Calculated properties

Calculations on coesite (SiO$_2$) [C2/c] (+1% biaxial strain in the (010) plane, other dimensions held) with PBEsol yield a strain energy of 1.788 meV per atom and a direction-averaged in-plane stress σ$_{ip}$ (positive for tension) of 2.471 GPa. Calculations on PtAgCuAl [P4$_2$/mmc] with PBEsol yield a DOS within ~0.2 eV of E$_F$ of 0.395 states/eV per atom, an arithmetic mean of the Voigt and Reuss shear moduli of 45.22 GPa, a VRH Young's modulus of 124.7 GPa, a C$_{11}$ of 227.2 GPa, a C$_{12}$ of 120.0 GPa and a C$_{13}$ of 164.0 GPa. With LAK, we obtain for VRu2Si [Fm-3m] (at 10 GPa) (remark: not the ground state) a total magnetic moment per atom of 0.3 μ_B/atom. With r²SCAN, we obtain for Rb$_3$NbO$_4$ [I4/mmm] (remark: doubtful) a hole effective mass (harmonic mean over directions) of 0.521 mₑ.